Calculated properties

Compound	System	Functional	Remark	Result
bare Si(111), with adatoms and rest atoms (2×2)	surface Si atom (bonded to H and 3 Si; 1.1 Å below the adsorbate-free surface's top heavy atom) beside reacted EtSH (split into C2H5S (on Si) and H (on Si)), coverage 0.65 per nm²	r2SCAN on r2SCAN+rVV10 geometries	the real surface's full reconstruction is left out; other products may be lower	Bader charge of Si (ground state) 0.71 e; Bader charge of Si (with the core hole, counting its charge) -0.81 e
adsorbate-free Pd(111)	Si atom (in H6NSi3; bonded to 2 H and N, and to 3 Pd of the surface; one of 3 alike) of reacted trisilylamine (split into H6NSi3 (on Pd) and 3 × H (on Pd)), θ = 0.95 nm⁻²	r2SCAN on r2SCAN+rVV10 geometries	other products may be lower	Bader charge of Si (ground state) 2.32 e; Bader charge of Si (with the core hole, counting its charge) 1.31 e; adsorbate's gain of Bader electrons with the core hole (which overstates the charge transfer) 1.30
α-Al<sub>2</sub>O<sub>3</sub>(0001) chlorinated to 5.1 terminal Cl and 5.1 bridging OH per nm²	Si atom (in C4H12NSi; bonded to 2 H and N, and to 3 O of the surface) of the adsorbed product of the step O-H* + SiH2(NEt2)2 → O-SiH2(NEt2)* + HNEt2, θ = 0.73 nm⁻²	r2SCAN on r2SCAN+rVV10 geometries	the product may have lower forms	Bader charge of Si (ground state) 2.99 e; Bader charge of Si (with the core hole, counting its charge) 2.59 e; adsorbate's gain of Bader electrons with the core hole (which overstates the charge transfer) 0.54